First-principles data

1. tetragonal NbV3O10 (P4, tetragonal): r²SCAN+U calculated E_g^dir 1.90 eV
2. hexagonal Ni3ZnGe2 (P6/mmm, hexagonal): DFT-PBEsol rigidity modulus 72 GPa, Young's modulus of elasticity 186 GPa
3. tetragonal Be3SiSb2Te2 (P-4m2, tetragonal): hybrid DFT (HSE06) calculated band-gap energy 1.49 eV
4. Ba3Ti3O6(BO3)2 (P-62m): DFT (r2SCAN) optical dielectric constant 4.59, lowest zone-centre optical mode frequency -157 cm^-1, highest zone-centre phonon wavenumber with the longitudinal-optical (LO) correction 1375 cm^-1
5. cubic Ba2PbTiO6 (Fm-3m, cubic): DFT (r2SCAN) E_f -2.66 eV per atom
6. Hf5Zr2N2 (C2/m): DFT (r2SCAN) atomic volume 18.2 Å³ per atom
7. PaNiC2 (P4/nmm): DFT (r2SCAN) energy by which FM order is favored over the best competing order -7 meV per magnetic atom
8. tetragonal ScAu3 (213) (I4/mmm, tetragonal): DFT (r2SCAN) work function φ 4.51 eV